We ran r2SCAN+rVV10 on rhombohedral Co(NH3)3(CN)3 (space group R-3) and found that its closest N–H contact distance is 1.02 Å, its closest C–N contact distance is 1.16 Å, its closest Co–C contact distance is 1.87 Å and its closest Co–N contact distance is 1.96 Å.